Computed values

## GaAs, defect pair of a Ga antisite on the As site and a Ga antisite on the As site, charge -1, spin 1/2, about C1 symmetry, nucleus: Ga with 3 As at 2.45 to 2.53 Å and 1 Ga at 2.54 Å, 2.54 Å from the atom with the most spin
DD-PBE0 on HSE06 geometries results
remark: sensitive to the k-mesh; rough, as it's sensitive to the k-mesh; the isotropic part lacks core polarization
Fermi contact term for ⁶⁹Ga: 91.8 MHz
anisotropic part (A∥ − a_iso)/2 of the ⁶⁹Ga hyperfine interaction: 10.4 MHz

## baddeleyite-type HfO2, defect pair of interstitial N and substitutional Ti on the Hf site, spin-polarized, total moment 1 μB at charge state 0 and 0 μB at charge state -1
DD-r2SCAN + one-dimensional multiphonon theory with HSE06 coupling results
remark: one charge is never the lowest (negative U); depends on where the coupling is taken; such values missed their lab check badly, and real capture can be far faster
σ_n (direct multiphonon, 300 K, q = 0): 3e-23 cm²

## the gas-phase dissociative ionization e⁻ + Ti(OMe)4(SMe2) → Ti(OMe)4 + Me2S⁺ + 2 e⁻
PBE0-D3(BJ)//ωB97X-D3(BJ) results
remark: not checked against measurements
thermodynamic threshold (T = 0 K): 8.75 eV

## the reaction Ti(CH3CH(CH3)O)4* → Ti(CH3CH(CH3)O)3* + CH3CH(CH3)O* on Si-terminated C54-TiSi2(111) precovered with 8.8 Si per nm², 1.82 nm² cell
harmonic transition-state theory on r2SCAN+rVV10//rev-vdW-DF2 results
remark: the same calculation in rev-vdW-DF2 missed its lab check on clean surfaces' barriers; the search may have missed a lower arrangement of the layer; the path may rise further; only an estimate, as no saddle converged; may be too fast, as any rise to the separated fragments isn't counted
log10 of the forward rate coefficient in s⁻¹ at 200 °C: 9.3
log10 of the forward rate coefficient in s⁻¹ at 300 °C: 9.8
log10 of the forward rate coefficient in s⁻¹ at 400 °C: 10.2
log10 γ at 300 °C, γ = reaction probability per gas-surface collision: 0.0

## pristine (111) facet of Pd, ordered monolayer of the thiol C10H5F17S (R-SH → RS* + ½ H2, R = 1H,1H,2H,2H-perfluorodecyl)
optB88-vdW on rev-vdW-DF2 geometries results
remark: not checked against measurements; r2SCAN+rVV10's magnetism here may be an artefact; a small difference, which magnifies errors
ΔE_rxn per additional molecule for a coverage change from 2.54 to 3.05 nm⁻² (exothermic if negative): -2.0 eV
ΔE_rxn per additional molecule for a coverage change from 3.05 to 3.81 nm⁻² (exothermic if negative): -2.4 eV

## gaseous Ga(CH3)2(OH)
ωB97X-D3(BJ) results
μ: 1.94 D

## gallium zinc oxide (amorphous, 2 Ga per 1 Zn), O atom (bonded to 1 Ga and 2 Zn; 3.79 Å from the defect) at an O vacancy holding two H (charge 0; as two H on metals; the missing O was bonded to 3 Ga; nearest metals Ga at 1.8 Å, Ga at 2.1 Å, Ga at 2.2 Å, Zn at 3.4 Å and Ga at 3.5 Å)
LAK on r2SCAN geometries results
remark: such values missed their lab check; a learned potential made the glass
C_Q(¹⁷O): 5.25 MHz

## vacant N site close to the coherent, pseudomorphic Al0.5Ga0.5N/GaN(0001) interface, 6.1 Å into Al0.5Ga0.5N from interface 1, the Ga-polarity (0001) surface of GaN adjoining Al0.5Ga0.5N, 2 Al + 2 Ga first neighbours
HISS results
remark: one site in one model; shallow levels aren't counted
lowest-energy charge state with the Fermi level at the GaN valence band edge: 3 e
equilibrium charge state with E_F at the conduction band edge of GaN: 0.00 e